cubic barium magnesium oxide (BaMg₃O₄) (Pm3̄m) was studied in vdW-DF2 (remark: doubtful: the cell and its end members may not have kept one structure), where its energy relative to the composition-weighted average of MgO and BaO in their Fm3̄m forms equals 646.9 meV atom⁻¹.

cubic barium magnesium oxide (Ba₃MgO₄) (Pm3̄m) was studied in r²SCAN+D4 (remark: doubtful: the cell and its end members may not have kept one structure), where its energy relative to the composition-weighted average of MgO and BaO in their Fm3̄m forms equals 410.0 meV atom⁻¹.